DFT results

According to r²SCAN with HSE06 band edges, H at an interstitial site (H_i) in AlAgP2S6 [Fdd2] has an E_ZPL (electron capture, initial charge 0) of 1.83 eV, a Franck–Condon relaxation energy on electron trapping by the 0 charge state of 0.94 eV, an average phonon energy ⟨ħω⟩ for electron trapping at a defect of charge 0 of 41 meV, a classical electron capture barrier ΔEb (initial charge 0) of 0.21 eV, an emission maximum assuming radiative electron capture by a center of charge 0 of 0.89 eV and a full width at half maximum of the emission band at 300 K for electron capture at charge 0 of 0.57 eV. According to r²SCAN+rVV10 with HSE06 band edges, a H monovacancy (VH) in C14H14N12O6Zn [P-1] (Wyckoff position 2i (0.1, 0.56, 0.29)) has a zero-phonon line for hole capture in charge state -1 of 3.03 eV, a structural relaxation energy after a defect of charge -1 captures a hole of 0.46 eV, a mean phonon energy ħω for hole capture at q = -1 of 152 meV, a classical barrier height Eb for nonradiative h⁺ capture at q = -1 of 3.63 eV, an emission peak energy for radiative hole capture in charge state -1 of 2.58 eV and an emission FWHM at 300 K for hole capture in charge state -1 of 0.62 eV. According to r2SCAN meta-GGA, V5Se4 (100) [C2/m] (top layer Se, then V) has a mean in-plane tensile surface stress of 0.3 N/m. According to r2SCAN meta-GGA, the (011) surface of NbPd2 [Immm] (ending in Pd over Nb) has a surface energy per unit area of 2.3 J m-2. According to r2SCAN meta-GGA, the (10-10) surface of Sc9Mg3O2 [P-3m1] (ending in ScMg over 2 Sc and, on the other side, ending in 2 Sc over ScMgO, 2 Sc and ScMgO) has a mean surface excess energy per unit area of 1.35 J m-2 and an average tensile surface stress (τ11 + τ22)/2 of 0.6 N/m. According to r²SCAN+U, trirutile-type nickel antimonate (100) (top layer 3 O, then NiSb2) has a local magnetic moment of the topmost Ni atoms of 1.70 μ_B. At the HSE06 hybrid DFT level, Al on Si's site next to B on Si's site in Si2N2O [Cmc21] shows a trap level Et − Ev (+1/0) of 0.07 eV, a trap depth Ec − Et (+1/0) of 6.53 eV, a trap level Et − Ev (0/-1) of 0.96 eV, a trap depth Ec − Et (0/-1) of 5.65 eV, a trap level Et − Ev (-1/-2) of 2.13 eV and a trap depth Ec − Et (-1/-2) of 4.47 eV. At the r2SCAN meta-GGA level, CuSrTeF [P4/nmm] shows a theoretical minimum direct band gap with spin-orbit coupling of 1.69 eV. According to r2SCAN meta-GGA, InScY14 (001) [P4/mmm] (top layer Y2ScIn, then 4 Y and, on the other side, top layer 4 Y, then 4 Y and 4 Y) has a mean surface excess energy per unit area of 0.95 J m-2 and an average tensile surface stress (τ11 + τ22)/2 of 0.4 N/m. According to HSE06 hybrid DFT, the (100) face of AuI (gold(I) iodide) [P42/ncm] (top layer a half layer of Au, then I, from the bulk band edges) has an ionisation energy of 5.8 eV. At the r2SCAN meta-GGA level, the (010) surface of IrSbP [P21/c] (ending in P over Sb, from the bulk band edges) shows an ionisation energy of 5.5 eV. At the r2SCAN meta-GGA level, TiNb5C5 [C2/m] shows a volume of 12 Å3/atom.